Computed values

Formula & Space group & Case & Functional & Remark & Result \\
\hline
diamond cubic silicon & No. 227 & As$_{\mathrm{Si}}$–Si$_{\mathrm{i}}$ complex, spin magnetic moments of 0 and 1 μB in charge states +1 and 0, respectively & DD-r2SCAN & it has rearranged away from the named sites & mass-weighted structural difference ΔQ = (Σ m$_i$ ΔR_i²)^½ between charge states +1 and 0 7.15 amu^½ Å; largest atomic displacement between the +1 and 0 charge states 0.67 angstrom \\
wurtzite aluminum nitride & - & Mg$_{\mathrm{Al}}$–Zn$_{\mathrm{Al}}$ complex, charge +1, spin 3/2, about C1 symmetry, nucleus: N with 3 Al at 1.91 Å and 1 Mg at 2.25 Å, with the most spin & r2SCAN on HSE06 geometries & the ground state is unsure & e²Qq/h (¹⁴N) 4.13 MHz; spin density integrated over the atom's Voronoi cell 0.543 electrons \\
bare (0001)-oriented ruthenium surface & - & Al atom (bonded to 3 Ru of the surface) of the adsorbed product of the step AlMe2* → AlMe* + Me* (earlier: AlMe3 monomer dissociates at its bond to Me), adsorbed at an areal density of 0.99/nm² & r2SCAN on r2SCAN+rVV10 geometries & one Me had left the Al atom beforehand, which the equation doesn't show; the product may have lower forms & net Bader charge of the aluminum atom in the ground state 1.01 e; net Bader charge of the core-ionized aluminum atom, core-hole charge included 0.24 e; ΔN$_{Bader}$ of the adsorbate (core-hole state minus ground state, overestimates charge transfer) 1.74 \\
reaction Ni(acac)2* → Ni(acac)* + acac* on Ni/Si-terminated NiSi(111) precovered with 5.2 Cl per nm² & - & 1.54 nm² cell, acac: acetylacetonate & optB88-vdW//rev-vdW-DF2 & the same calculation in rev-vdW-DF2 missed its lab check on clean surfaces' barriers; the layer rearranges into a higher form than its reference, and a lower one may exist; the search may have missed a lower arrangement of the layer; a lower path may have been missed; any barrier to entering the layer is left out; the saddle is mainly another motion than the bond's breaking; DFT didn't follow the whole path & E$_{TS}$ relative to the gas-phase reactant -1.11 eV \\
Aurivillius-phase strontium bismuth tantalate & No. 36 & F$_{\mathrm{i}}$, under the most favourable growth conditions for the dopant, Δμ_F = -3.27 eV relative to the elemental phase & r2SCAN with HSE06 band edges & a lower state may be missing; not checked against measurements & energy of formation for net charge 0 with the electron chemical potential at the VBM 2.52 eV; energy of formation for net charge -1 with the electron chemical potential at the VBM 3.79 eV; formation energy with the Fermi level at midgap 1.91 eV \\
gas-phase oxidative addition Ir(MeCp) + GeH4 → IrH(GeH3)(MeCp) & - & - & ωB97X-D3(BJ) & - & ΔS of reaction at 1 bar and 298 K -155.3 J/(mol K); zero-point energy difference (products minus reactants) 8.3 kJ mol⁻¹ \\
α-aluminum oxide & No. 167 & Cr$_{\mathrm{Al}}$, charge -2, spin 5/2, about C3 symmetry, nucleus: O with 3 Al at 1.78 to 1.87 Å, 2.5 Å from the atom with the most spin, mean of 3 alike & HSE06 hybrid DFT & - & principal component of A(¹⁷O) with the smallest absolute value -7.91 MHz; ¹⁷O principal hyperfine coupling constant (middle by magnitude) -7.99 MHz; ¹⁷O HFC principal value A$_{ii}$ (greatest in magnitude) -11.3 MHz; core-polarization contribution to the ¹⁷O isotropic hyperfine coupling constant 0.45 MHz \\
gallium zinc oxide (amorphous, 5 Ga per 1 Zn) & - & O atom (bonded to 3 Ga and 1 Zn at 1.92 to 2.25 Å), quenched structure 4, no defects & HSE06 on r2SCAN geometries & such values missed their lab check; a learned potential made the glass & C_Q(¹⁷O) -2.72 MHz \\
bare Al(111) & - & band of the antisymmetric N-C stretch of CH3 bonded to N (mixed with the rock of CH3 bonded to N; the higher in wavenumber of 2 such; one mode per cell) at the reacting site before the step SiMe3* → SiMe2* + Me* (earlier: SiMe3(NMe2) dissociates at its bond to NMe2), 1.1 nm² cell & r2SCAN+rVV10 & - & average length of the bonds undergoing the stretching vibration 1.474 angstrom; longitudinal interatomic force constant (Cartesian IFC) of the bond 17.3 eV/Å²; portion of the band attributable to the stated motion 55 % \\
bare Rh(111) & - & Cl atom (bonded to 3 Rh of the surface) of the adsorbed product of the step MoOCl4 → MoOCl3* + Cl*, coverage 1.01 per nm² & r2SCAN on r2SCAN+rVV10 geometries & the product may have lower forms & net Bader charge of the chlorine atom in the ground state -0.40 e; net Bader charge of the core-ionized chlorine atom, core-hole charge included 0.00 e; ΔN$_{Bader}$ of the adsorbate (core-hole state minus ground state, overestimates charge transfer) 0.68 \\
cadmium sulphide & No. 216 & (111)[11$\bar{2}$] shear loading, all other σ$_{ij}$ = 0 & RPBE & - & true (Cauchy) shear stress when sheared by 1.4% 0.18 GPa; true (Cauchy) shear stress when sheared by 3.5% 0.42 GPa; true (Cauchy) shear stress when sheared by 7% 0.78 GPa; true (Cauchy) shear stress when sheared by 10.5% 1.10 GPa; true (Cauchy) shear stress when sheared by 14% 1.37 GPa; true (Cauchy) shear stress when sheared by 17.5% 1.61 GPa \\
O vacancy near the SiO$_2$/4H-SiC(1$\bar{1}$00) interface & - & at a depth of 2.0 Å in amorphous SiO$_2$ from interface 1, 2-fold coordinated by Si & TASK & one site in one model; a nearby site is lower; a lower state of another sort isn't counted; the same calculation in HSE06 missed its lab check & defect effective U parameter centered on charge state +1 -0.75 eV \\
SiCl$_4$ adsorbate on Si-terminated CoSi$_2$(111) bearing 5.4 Co atoms nm⁻² & - & surface cell area 1.12 nm² & rev-vdW-DF2 & - & total net Bader charge summed over the adsorbate atoms -0.10 e; adsorption-induced work function change -0.75 eV; highest-frequency harmonic mode of the adsorbate 576 cm-1 \\
interstitial O near the interface of monoclinic HfO2(001) on amorphous SiO2 & - & 0.3 Å into the monoclinic HfO2 from interface 2, bonded to 2 O at charge +2, bonded to 2 Hf + 1 Si at charge -2 & HSE06 hybrid DFT & one site in one model & net spin polarization N↑ − N↓ in charge state -2 0.00 μ_B; length of the shortest bond formed by the O atom, with Si, charge state -2 1.825 angstrom; net atomic charge on the O atom from IAO population analysis, charge state -2 -0.81 e \\
(101) face of α-cristobalite (SiO$_2$) bearing 4.9 single silanols (≡Si–OH) per square nanometre & - & reaction Ga-O-H* + SiMe3(NMe2) → Ga-O-SiMe3* + HNMe2 (next cycle's ligand exchange; following O-H* + GaMe3 → O-GaMe2* + CH4 and then O-GaMe2* + H2O → O-GaMe(OH)* + CH4 and then O-GaMe(OH)* + H2O → O-Ga(OH)2* + CH4; the grafted Ga is bonded to one O and one OH of the surface), 1.63 nm² supercell & r2SCAN+rVV10 & includes a rearrangement of the surface; the starting surface has a lower form & ZPE correction to the pre-reaction adsorption energy 0.00 eV \\
gaseous ZnEt2 & - & name: diethylzinc (DEZ) & binary-encounter-Bethe (BEB) theory on Hartree-Fock orbitals with an ωB97M-V threshold & this method missed its lab check & maximum total electron-impact ionization cross section 14.4 Å² \\